DFT results

GaN (hexagonal, P63mc) with 6.25% Zr occupancy on the Ga site (2.7×10²¹ cm⁻³), periodic array of neutral dopants, at the undoped r2SCAN lattice, no spin-orbit coupling
functional: HSE06 on r2SCAN geometries
remark: not checked against measurements; dopant states pin the Fermi level, so the carrier count is an estimate
impurity scattering potential for electrons (rms matrix element times cell volume) at q = 0.61 Å⁻¹ and 1.21 eV from the conduction band edge: 38 eV Å³

MgZnO2 (Pmc21) with Ce replacing 6.25% of the Zn atoms, i.e. 1.3×10²¹ Ce atoms per cm³, ordered alloy, periodic array of neutral dopants, at the undoped r2SCAN lattice, no spin-orbit coupling
functional: r²SCAN
remark: not checked against measurements; dopant states pin the Fermi level, so the carrier count is an estimate
impurity scattering potential for electrons (rms matrix element times cell volume) at q = 0.74 Å⁻¹ and 1.26 eV from the conduction band edge: 36 eV Å³

substitutionally Zr-doped Zn2SnO4 (P4122) (6.25% of Zn sites, 1.5×10²¹ cm⁻³), periodic array of neutral dopants, site beside 6 O, at the undoped r2SCAN lattice, site symmetry 2, no spin-orbit coupling
functional: r²SCAN
remark: not checked against measurements; another form is close in energy, and other methods may prefer it
impurity scattering potential for electrons (rms matrix element times cell volume) at q = 0.81 Å⁻¹ and 1.69 eV from the conduction band edge: 26 eV Å³

substitutionally H-doped Zn2SnO4 (P4122) (3.12% of O sites, 1.5×10²¹ cm⁻³), periodic array of neutral dopants, site beside 3 Zn and 1 Sn, at the undoped r2SCAN lattice, site symmetry 1, no spin-orbit coupling
functional: r²SCAN
remark: not checked against measurements
impurity scattering potential for electrons (rms matrix element times cell volume) at q = 0.81 Å⁻¹ and 1.69 eV from the conduction band edge: 170 eV Å³